Computed values

Formula & System & Method & Remark & Binding energy offset of the aluminum 2p3/2 photoemission peak from the substrate's own peak [eV] \\
\hline
bare α-Al2O3(0001) & surface Al atom (bonded to 3 O, and to C and Zn of the adsorbate; 0.3 Å above the adsorbate-free surface's top heavy atom) beside intact adsorbed ZnEt2, coverage 0.73 per nm² & HSE06 ΔSCF on r2SCAN+rVV10 geometries & its lab check passed, but had no case like this; at best metastable, as a reacted form is lower & 0.20 \\